* Bi23Ge2AsO40 (P1, No. 1): r²SCANh heat of formation -1.33 eV atom⁻¹
* Hf3Rh4Si4 (Immm): DFT-r2SCAN heat of formation -1.05 eV atom⁻¹
* CdHgAsCl (Pmma, No. 51): DFT-HSE06 calculated smallest valence-to-conduction band separation at the same k-point 2.05 eV, calculated band gap in the presence of spin-orbit coupling 2.01 eV
* Al7YN8(0 1 0) surface (Cm, No. 8): DFT-r2SCAN surface energy γ 2.09 J/m2
* ordered CdSe0.8S0.2 (R3m, No. 160): DFT-r2SCAN hydrogenic donor binding energy 15.3 meV, donor Bohr radius 47.2 Å, effective static dielectric constant seen by a point charge 9.9
* Cu20O8(AsO4)7(SeO4) (P1): r²SCAN+U cell volume per atom 11.6 Å^3/atom
* MnPSe3 (manganese phosphorus triselenide) (C2/m, No. 12): r²SCAN+rVV10 magnetic moment per atom 0.00 μ_B/atom
* bixbyite indium oxide, Ge interstitial defect (Ge_i): r²SCAN, against HSE06's band edges depth ΔE of the deepest defect level from the closer of Ec and Ev 0.95 eV
* In2AlN3 (Cmc21), interstitial B: DFT-r2SCAN relaxation volume of one B interstitial 17.8 Å^3, change in total magnetic moment of the cell on adding one B atom 0.00 Bohr magnetons
* Ru4Sc11(1 1 0) surface (Fm-3m, No. 225): DFT-r2SCAN surface energy γ 1.58 J/m2
* AlZr4N2(1 3 0) surface (Cmcm, No. 63): DFT-PBEsol surface energy γ 1.80 J/m2
* CoFe14Mn (R3m, No. 160): DFT-r2SCAN bulk modulus 169 GPa
* LiMn3O13P3 (P21/m, No. 11): r²SCAN+U OH adsorption free energy 1.36 eV
* BiSe2 (bismuth diselenide) (C2/m, No. 12): DFT-HSE06 calculated smallest valence-to-conduction band separation at the same k-point 1.22 eV
* In2BeSiN4 (I-4, No. 82): DFT-r2SCAN cell volume per atom 11.4 Å^3/atom
* Y12Cu5Sb (Immm), (110) surface: DFT-r2SCAN surface energy γ 1.00 J/m2